m-ZrO2 (011) slab in vacuum (P21/c, 8 cation layers), after adsorption of 2 H2O per 38 Å² on each of the two surfaces
functional: one-shot HSE06 on r2SCAN+rVV10 orbitals and geometries
remark: not checked against measurements
E_form from bulk monoclinic P21/c and free molecular H2O at 0 K: 43.0 meV per cation

a free-standing (-111) film of 2 cation layers cut from monoclinic (P21/c) HfO2, with 4 H2O taken up on each face per 44 Å² cell
functional: one-shot HSE06 on r2SCAN+rVV10 orbitals and geometries
remark: not checked against measurements
E_form from bulk monoclinic P21/c and free molecular H2O at 0 K: -204.0 meV per cation